InGa2N3 (C222) by PBEsol => theoretical VBM–CBM gap 0.70 eV
Ca3BN2Br3 (R32) by PET-MAD-S 1.6 (machine-learned potential) (remark: without LO-TO splitting) => highest Γ-point phonon frequency 1744 cm^-1